Simulation summary

## bare Cu(111) vs. methylated a-SiO$_2$ as a SiOCH model (2.8 nm⁻² Si-CH$_3$, 1.4 nm⁻² OH), initial uptake of (2,4-dimethylpentadienyl)(ethylcyclopentadienyl)ruthenium after the inhibitor (dimethylamino)trimethylsilane (100 Pa; a full layer wherever it stays), precursor pressure at the surface 10 Pa
transition-state theory on r2SCAN+rVV10 (no better than guessing on published processes) results
remark: this method missed its lab check on sticking probabilities; first steps on ideal surfaces, not a film's selectivity; one patch of a glass that a learned potential made; the slab may have a lower form; this approach missed its lab check on selectivity; uptake on Cu(111) may be too high; uptake on SiOCH is rough
log10 of the uptake rate ratio of Cu(111) to SiOCH at 150 °C: 17.8
log10 of the uptake rate ratio of Cu(111) to SiOCH at 250 °C: 13.5
log10 of the uptake rate ratio of Cu(111) to SiOCH at 350 °C: 11.2